Compound & Space group & System & Functional & Remark & Result \\
\hline
Sr₃PtIn₃Sn₂ & No. 189 & +1% uniaxial strain along [0001] & r2SCAN & - & volume per atom 28.0 Å³/atom \\
TiSnS2Se2 & C2/m & +1.6% biaxial strain in the (100) plane & vdW-DF & - & electronic DOS in a window of about ±0.2 eV centered on the Fermi energy 0.246 states/eV per atom \\
MgSn₂O₃ & No. 99 & - & HSE06+D3(BJ) & - & calculated minimum direct band gap 2.312 eV \\
AgCd2AlS4 & I-42m & - & PBEsol & - & volume per atom 22.7 Å³/atom \\
barium aluminum niobate (Ba₂AlNbO₆) & No. 225 & +2% biaxial strain in the (111) plane, other dimensions held & PBEsol & - & calculated E_gap 2.94 eV \\
palladium(II) bromide (PdBr₂) & No. 205 & - & PBEsol+DMFT & - & largest long-lived d-shell local moment in the paramagnetic state 0.152 μ_B; maximum short-time (τ = 0) d-shell moment 0.962 μ_B; ratio of the quasiparticle effective mass to the band mass 1.216 \\
Mn₂FeCoNi₂ & No. 156 & +1.5% shear strain between [11-20] and [1-100] & PBEsol & - & magnetization M 1.93 μB/atom \\
chromium phosphide (CrP) & No. 109 & on the lattice of VP & PBEsol & doubtful & electron spin polarization in an energy window around E_F 10.28 % \\
AlB₃P₃As & No. 8 & - & r2SCAN & - & a 12.75 Å; lattice constant b 3.387 Å; lattice parameter c 5.948 Å; density 3.294 g/cm³; mean NN distance 2.045 Å; angle between the a and c axes of the conventional cell 116.9 ° \\
MgCu₂SiSSe₃ & No. 8 & -1.6% biaxial strain in the (001) plane & PET-MAD-S 1.6 (machine-learned potential) & - & E_strain 2.447 meV per atom; direction-averaged in-plane stress σ_ip (positive for tension) -1.191 GPa \\
VMn₂Ge & No. 123 & +2.4% biaxial strain in the (100) plane, other dimensions held & PBEsol & - & electronic DOS in a window of about ±0.2 eV centered on the Fermi energy 0.739 states/eV per atom; average v_F 2.208 10⁵ m/s; electron spin polarization in an energy window around E_F -82.37 %; largest atomic spin magnetic moment 0.781 μ_B; E_strain 20.93 meV per atom; direction-averaged in-plane stress σ_ip (positive for tension) 11.61 GPa \\
Nb₂Rh₂In & No. 139 & - & r2SCAN+D3(BJ)-ATM & - & electronic DOS in a window of about ±0.2 eV centered on the Fermi energy 0.912 states/eV per atom \\
Ba₂PbZr₂O₇ & No. 139 & at 10 GPa & r2SCAN & - & m_e* 0.56 m0 \\
Ta₄Nb₃W & No. 123 & +1.6% uniaxial strain along [100], other dimensions held & r2SCAN-L & - & electronic DOS in a window of about ±0.2 eV centered on the Fermi energy 1.321 states/eV per atom \\
TiVFeCo & F-43m & -1.6% biaxial strain in the (001) plane & r2SCAN & - & density 7.171 g/cm³; mean NN distance 2.524 Å; shortest V–neighbor distance in the first coordination shell 2.524 Å; longest V–X distance (X = first-shell neighbor) 2.524 Å; out-of-plane strain normal to (001) 1.119 % \\
ordered Ga₀.₂In₀.₆Al₀.₂N & No. 160 & -0.75% uniaxial strain along [11-20] & r2SCAN & - & calculated E_gap 0.41 eV \\